| formula | functional | remark | 0 K thermochemical threshold energy [eV] |
|---|---|---|---|
| process e⁻ + PH<sub>2</sub>(CF<sub>3</sub>) → PH<sub>2</sub>⁻ + CF<sub>3</sub> (DEA, gas phase) | r2SCAN-D4//ωB97X-D3(BJ) | not checked against measurements | 1.69 |